hybrid DFT (HSE06) gives RbTlS (space group Pnma) a computed band gap of 2.34 eV.

hybrid DFT (HSE06) predicts that VRu2Ir (space group Amm2) has a computed band gap of 0.00 eV.

hybrid DFT (HSE06) predicts that Ag<sub>3</sub>AmS<sub>3</sub> (space group R-3) has a computed band gap of 0.77 eV.

r2SCAN+rVV10 gives Ba<sub>2</sub>SrIr (space group Immm) a computed band gap of 0.00 eV.

hybrid DFT (HSE06) predicts that KNa<sub>3</sub>Cu<sub>2</sub>As<sub>2</sub> (space group Pm) has a computed band gap of 1.21 eV.

DFT (r2SCAN) predicts that VCoGa<sub>5</sub> (space group P4/mmm) has a computed band gap of 0.00 eV.

r2SCAN+rVV10 predicts that NbW<sub>3</sub>S<sub>8</sub> (space group Pmm2) has a computed band gap of 0.00 eV.

hybrid DFT (HSE06) predicts that α-MgCl2 (space group R-3m) has a computed band gap of 6.97 eV. Experimentally, it has a band gap of 9.2 eV.